First-principles data

## Zr2B (R3m)
SevenNet-l3i5 (machine-learned potential) results
remark: without LO-TO splitting
highest zone-center phonon: 649 cm⁻¹

## Pt4SeS3 (I-42m)
HISS results
energy of mixing from PtS and PtSe in the P42/mmc structure: 17.08 meV/atom